DFT results

monoclinic HfO2 in P21/c, W on Hf's site next to a vacancy of O, charge +1, spin 1/2, on the O site with 4 Hf at a mean 2.20 Å, about C1 symmetry, nucleus: Hf with 6 O at 2.00 to 2.23 Å, 3.48 Å from the atom with the most spin | DD-PBE0 on HSE06 geometries | net unpaired spin inside the atomic Voronoi polyhedron -0.010 electrons